{"compound": "amorphous InGaZnO₄ with an amorphous SiO₂ overlayer", "system": "O atom (bonded to 3 Si at 1.74 to 1.77 Å; 4.5 Å from the defect's centre; 5.7 Å into the amorphous SiO2 from the interface) at an O vacancy (charge +2; 3.2 Å into the amorphous SiO2 from the interface) in a stack", "method": "r2SCAN ΔSCF on HSE06 geometries", "remark": "atoms' shifts narrowly missed their lab check; one small model of the interface; includes a wider rearrangement of the stack; atoms move off their sites; includes this model's interface dipole; not converged with the cell's size", "oxygen 1s binding energy minus its average over the interior of the amorphous InGaZnO₄ lacking the defect [eV]": 4.76}
{"compound": "amorphous ZrO2 between TiN(001) electrodes with 5.2 more O per nm²", "system": "O atom (bonded to 3 Zr at 2.07 to 2.23 Å; 0.6 Å from the defect's centre; 4.5 Å into the amorphous ZrO2 from the electrode's outer plane) at an O vacancy (3.9 Å into the amorphous ZrO2 from the electrode's outer plane) in a stack", "method": "r2SCAN ΔSCF", "remark": "atoms' shifts narrowly missed their lab check; one small model of the interface; includes a wider rearrangement of the stack; atoms move off their sites; the defect has rebonded away from its first site", "O 1s core-level shift relative to the same atom in the defect-free structure [eV]": 0.37}
{"compound": "low-density amorphous InGaZnO₄ (5.24 g/cm³)", "system": "hydroxyl's O at interstitial H (charge +1)", "method": "HSE06 ΔSCF on r2SCAN geometries", "remark": "a learned potential made the glass; without the cell's charged background, about 0.2 eV higher per unit of positive charge; some sites aren't minima in HSE06; some sites include a lasting rearrangement of the glass", "O 1s BE shift vs. the defect-free film's O mean (average of 36 sites) [eV]": 1.58, "O 1s BE shift vs. the defect-free film's O mean (lowest of 36 sites) [eV]": 0.45, "shift in O 1s core-electron binding energy (ΔCEBE) from the O average of the film without defects, maximum of 36 sites [eV]": 2.28}
{"compound": "monoclinic ZrO₂", "space_group": "P2₁/c", "system": "complex formed by a Sc atom occupying a Zr lattice site and a Ge atom occupying a Zr lattice site (Sc(Zr)–Ge(Zr)), charge -1, atom: O with 1 Ge at 1.91 Å, 2 Zr at 2.22 to 2.26 Å and 1 Sc at 2.67 Å, 1.9 Å from the defect", "method": "r2SCAN ΔSCF", "remark": "such values missed their lab check", "O 1s binding energy shift with respect to the corresponding site in the pristine bulk [eV]": -0.16, "O 1s core-level shift with respect to the site-averaged pristine bulk value [eV]": 0.06, "initial-state contribution to the O 1s core-level shift relative to the same site in the perfect crystal [eV]": -0.04, "ΔE_B(O 1s) due to final-state effects (vs. the same site in the pristine host) [eV]": -0.12}
{"compound": "amorphous In-Ga-O with In:Ga = 2:1", "system": "O atom (neighbours Ga at 1.86 Å (which has 4 O), In at 2.17 Å (5 O), In at 2.22 Å (7 O), In at 2.41 Å (7 O)), pristine structure from quench run 4", "method": "r2SCAN ΔSCF", "remark": "not checked against measurements; a learned potential made the glass", "ΔE_B(O 1s) with respect to the pristine-film O average [eV]": -0.07}
{"compound": "cubic Y2O3", "space_group": "Ia-3", "system": "Bi on Y's site, charge -2, on the Y site with 6 O at 2.25 to 2.33 Å, atom: O with 3 Y at 2.15 to 2.26 Å and 1 Bi at 2.46 Å, 2.5 Å from the defect", "method": "r2SCAN ΔSCF", "remark": "such values missed their lab check", "ΔBE(O 1s) vs. defect-free bulk [eV]": -1.02, "initial-state contribution to the O 1s core-level shift relative to the perfect crystal [eV]": -0.79, "screening contribution to the O 1s binding-energy shift with respect to the pristine crystal [eV]": -0.23}
{"compound": "corundum (Al₂O₃)", "system": "complex formed by a La atom occupying an Al lattice site and a La atom occupying an Al lattice site (La(Al)–La(Al)), charge 0, atom: O with 4 Al at 1.89 to 2.12 Å and 1 La at 2.85 Å, 2.8 Å from the defect", "method": "PBEsol ΔSCF on r2SCAN geometries", "remark": "such values missed their lab check", "ΔBE(O 1s) vs. defect-free bulk [eV]": 0.25}
{"compound": "amorphous indium gallium zinc oxide with an atomic ratio of In:Ga:Zn = 5:1:6", "system": "O atom (neighbours Ga at 1.85 Å (which has 4 O), Zn at 2.10 Å (4 O), Zn at 2.11 Å (4 O), In at 2.48 Å (6 O); 1.64 Å from the defect) at an O vacancy (charge +2; the missing O was bonded to 1 In, 1 Ga and 2 Zn; nearest metals Zn at 1.9 Å, Zn at 2.2 Å, Ga at 2.4 Å, In at 2.6 Å and Zn at 3.1 Å)", "method": "LAK ΔSCF on r2SCAN geometries", "remark": "not checked against measurements; a learned potential made the glass; without the cell's charged background, about 0.2 eV higher per unit of positive charge", "ΔE_B(O 1s) with respect to the pristine-film O average [eV]": 0.68}